First-principles data

compound & symmetry & system & method & result \\
\hline
D019 YAl3 & P63/mmc & face: (0 0 1) & r2SCAN meta-GGA & (001) surface energy (lowest-energy termination) 1.40 J/m^2 \\
monoclinic Mg$_{2}$GeSiN$_{4}$ & Pc, no. 7 & - & G₀W₀@r2SCAN (with r2SCAN's spin-orbit coupling added) & theoretical direct bandgap E$_{g}$,dir (G0W0 with SOC) 5.71 eV; theoretical minimum direct gap minus fundamental gap from G0W0 with spin-orbit coupling 0.21 eV \\